Computed values

* Ga6Se5S (No. 156): HISS calculated band gap 2.22 eV
* Mg2Cd3S5 (R3m), at 1 GPa: GGA-PBEsol volume 23.4 Å³ per atom
* AlZrZnSn (No. 47): PET-MAD-S 1.6 (machine-learned potential) (remark: without LO-TO splitting) highest zone-center phonon frequency 302 cm⁻¹
* Cu2Ga2Se3S (No. 5): B3LYP (remark: doubtful: it includes the strain energy of another functional's geometry) energy of mixing from CuGaSe2 and CuGaS2 in the I-42d structure 5.275 meV/atom
* Cs2PbCl2At2 (No. 139), +2% strain along the [110] axis, no transverse cell relaxation: HSE06 calculated smallest direct gap 3.060 eV
* Zn4SSeTe2 (I-42m): r²SCAN mean electron effective mass 0.14 electron masses
* MgTiCuZn (No. 216): PET-OMat-S (machine-learned potential) lowest optical phonon at the zone centre (negative if imaginary) 122.4 cm⁻¹
* trigonal barium disilicide (No. 164), +2.4% strain along the [0001] axis, no transverse cell relaxation: r²SCAN lowest optical phonon at the zone centre (negative if imaginary) 130.9 cm⁻¹
* Ti2Au (I4/mmm): GGA-PBEsol elastic Debye temperature 313.2 K
* ZrPdGe (F-43m), on the lattice of ZrPdSn: WC calculated smallest direct gap 1.153 eV
* Zn2Pb3Te5 (I-4m2): GGA-PBEsol volume 37.6 Å³ per atom
* Sr4Ga6O12Te (I-43m): GGA-PBEsol mean electron effective mass 0.37 electron masses
* SrCaPt2Ga (No. 44), biaxially strained by -1.5% in the (010) plane: r²SCAN density of states within about 0.2 eV of the Fermi level 0.353 states/eV per atom, energy relative to the unstrained cell 4.878 meV/atom, mean in-plane stress, positive in tension -2.297 GPa
* InGa3Te2S2 (No. 156), at 1.5 GPa: PBE0-1/3 calculated band gap 1.85 eV
* SrTe3 (No. 127): PET-OMat-S (machine-learned potential) (remark: doubtful: the cell's symmetry or starting geometry may have kept it from a lower structure) formation energy -0.79 eV per atom
* Ga4AlNAs4 (No. 160): MACE-MPA-0 (machine-learned potential) formation energy -0.27 eV per atom
* Nb4Ta3Mo2 (P-3m1), on the lattice of Nb4W3Mo2: r²SCAN lowest optical phonon at the zone centre (negative if imaginary) 89.11 cm⁻¹
* SrMg2SbBi (No. 156), at the lattice parameters of BaMg2SbBi: MS-B86bl calculated smallest direct gap 0.806 eV
* In3AlN4 (No. 6): GGA-PBEsol (remark: without LO-TO splitting) highest zone-center phonon frequency 660 cm⁻¹
* BeZnTe2 (No. 115), -0.75% [001] uniaxial strain: HSE06 calculated smallest direct gap 2.814 eV
* GeSi3 (No. 156), biaxially strained by -1.2% in the (0001) plane: GGA-PBEsol volume 20.2 Å³ per atom
* Co2PdSn4 (No. 166), biaxially strained by +2.25% in the (0001) plane: HSE03 volume 19.1 Å³ per atom
* Sr2CdAs2 (Cmc21): GGA-PBEsol formation energy -0.97 eV per atom
* MgVAsO2F8 (Cm): rVV10 formation energy -2.54 eV per atom